| formula | symmetry | system | method | result |
|---|---|---|---|---|
| TaWSe4 | Cmmm | - | rSCAN | density of states within about 0.2 eV of the Fermi level 0.629 states/eV per atom |
| MnFe₃ | P4/mmm, No. 123 | ε_biax = -2% in the (110) plane | rSCAN | density of states within about 0.2 eV of the Fermi level 1.089 states/eV per atom; mean Fermi velocity 3.038 10⁵ m/s; spin polarisation near the Fermi level 7.96 %; largest spin moment on one atom 2.521 μB |